At the r2SCAN level, CoNi4Rh4 (#139) shows a formation energy per atom of 0.01 eV per atom.
At the r2SCAN level, MnU2N3 (#71) shows an avg. Bader vol. (Mn) of 10.8 Å³, an avg. Bader vol. (U) of 16.9 Å³ and an avg. Bader vol. (N) of 11.0 Å³.
At the r2SCAN+rVV10 level, Cs3AmO2Cl4 (#15) shows a distance to the convex hull of 38 meV/atom, an energy of cohesion of 3.94 eV per atom, a theoretical density of 4.36 g/cm^3 and a formation energy per atom including spin-orbit coupling of -2.395 eV per atom.
According to r2SCAN+rVV10, KBN2H6 (#4) has a linear pressure coefficient of E_g of 213 meV/GPa, a computed band gap volume deformation potential of -3.50 eV, a computed rate of change of the minimum vertical gap with the natural logarithm of volume of -3.64 eV and an inverse volume compressibility of 16.4 GPa.
At the r2SCAN level, CoRhPt (#12) shows a 3d orbital population per Co atom (occupied states) of 7.6, a Co 3d-band center vs. E_F (occupied states) of -3.11 eV, a 4d orbital population per Rh atom (occupied states) of 8.3, a Rh 4d-band center vs. E_F (occupied states) of -2.78 eV, a 5d orbital population per Pt atom (occupied states) of 9.0 and a Pt 5d-band center vs. E_F (occupied states) of -3.62 eV.
According to r2SCAN, Ca6CuAu3 (#11) has a resistivity–mean free path product along the worst axis of 31.7 ×10⁻¹⁶ Ω m².
According to r2SCAN, CuGa5Se8 (#111) has a 3d orbital population per Cu atom (occupied states) of 9.8, an occupied Cu 3d band centre relative to the VBM of -1.44 eV, a 4s orbital population per Ga atom (occupied states) of 1.1, an occupied Ga 4s band centre relative to the VBM of -7.79 eV, a 4p orbital population per Ga atom (occupied states) of 1.7 and a 4p orbital population per Se atom (occupied states) of 4.5.
According to r2SCAN, Rh2IrPt (#123) has an imaginary part of the dielectric constant due to interband transitions at 0.5 eV of 264, an imaginary part of the dielectric constant due to interband transitions at 0.75 eV of 133, an imaginary part of the dielectric constant due to interband transitions at 1 eV of 72, an imaginary part of the dielectric constant due to interband transitions at 1.25 eV of 49, an imaginary part of the dielectric constant due to interband transitions at 1.5 eV of 42 and an imaginary part of the dielectric constant due to interband transitions at 2 eV of 30.
According to r2SCAN, γ-BaAlF5 has an average QTAIM charge of Ba of 1.77 e, an average QTAIM charge of Al of 2.64 e and an average QTAIM charge of F of -0.88 e.
According to r2SCAN+U, Ag2CuP2O7 (C2/c) has a 2p orbital population per O atom (occupied states) of 5.1 and an occupied O 2p band centre relative to the VBM of -4.26 eV.
According to r2SCAN+rVV10, Na3Sr2US6 (#12) has a U–S nearest-neighbor distance of 2.63 angstrom, a Na–S nearest-neighbor distance of 2.85 angstrom and a Sr–S nearest-neighbor distance of 2.94 angstrom.
At the r2SCAN level, HfFeSn (#189) shows a resistivity–mean free path product along the worst axis of 92.1 ×10⁻¹⁶ Ω m².
At the r2SCAN+rVV10 level, Cs4SnO4 (#14) shows an elastic stiffness C11 of 51.1 GPa, an elastic stiffness C12 of 24.6 GPa, an elastic stiffness C13 of 26.4 GPa, an elastic stiffness C22 of 41.8 GPa, an elastic stiffness C23 of 13.3 GPa and an elastic stiffness C33 of 44.2 GPa.
At the r2SCAN+U level, K2TlPu3O12 (R-3m) shows a formation energy per atom of -2.17 eV per atom.
According to r2SCAN, Pt3GeBi2 (#63) has a mean atomic volume of 20.8 Å³/atom.
At the r2SCAN+rVV10 shifted to the HSE06 gap level, Au2In2SeS3 (#5) shows a computed optical absorption onset relative to E_g of 0.16 eV, a direct absorption onset at α = 10 μm⁻¹ of 2.48 eV, an absorption coefficient at 589 nm from direct transitions of 5.1 per μm and a η_max of an ideal 0.5 μm thick solar cell (direct transitions only) of 24.4 %.
At the r2SCAN level, Pd2Ag4Au5 (C2/m) shows an avg. Bader vol. (Pd) of 16.1 Å³, an avg. Bader vol. (Ag) of 16.7 Å³ and an avg. Bader vol. (Au) of 18.4 Å³.
At the r2SCAN level, Sc3Pd2Al7 (#166) shows an absorption cross section per particle volume (C_abs/V) for a small sphere immersed in water, 400 to 700 nm of 14 μm²/μm³ and an absorption cross section per particle volume (C_abs/V) for a small sphere immersed in water, 700 to 1350 nm of 6.9 μm²/μm³.
According to r2SCAN, L10 CoPt (P4/mmm) has an absorption cross section per particle volume (C_abs/V) for a small sphere immersed in water, 400 to 700 nm of 12 μm²/μm³ and an absorption cross section per particle volume (C_abs/V) for a small sphere immersed in water, 700 to 1350 nm of 4.0 μm²/μm³.
According to r2SCAN + spin-orbit coupling, La2FeRuAs2O2 (P-4m2) has a MAE per unit volume of -0.38 MJ/m³ and a magnetic anisotropy ΔE of -0.35 meV per magnetic atom.
At the r2SCAN+U level, Np2AmO6 (#164) shows an optical reflectivity R at 450 nm of 15 %, an optical reflectivity R at 550 nm of 16 %, an optical reflectivity R at 633 nm of 18 % and an optical reflectivity R at 650 nm of 19 %.
According to r2SCAN+rVV10, Cs3Rb2InCl6 (#12) has an In–Cl nearest-neighbor distance of 3.23 angstrom, a Rb–Cl nearest-neighbor distance of 3.26 angstrom and a Cs–Cl nearest-neighbor distance of 3.41 angstrom.
At the r2SCAN+rVV10 shifted to the HSE06 gap level, Ca2LaPaSe6 (R3) shows a zero-frequency electronic refractive index of 2.42, a high-frequency dielectric constant of 5.87, a real part of the complex refractive index at 589 nm of 2.62, a static electronic birefringence of 0.009, a birefringence Δn at 589 nm of 0.019 and an Abbe value of 8.0.
According to r2SCAN, Sc5RuAg4 (P4/mmm) has a Re ε_r at 633 nm wavelength of -1.1 and an Im(ε) at 633 nm of 11.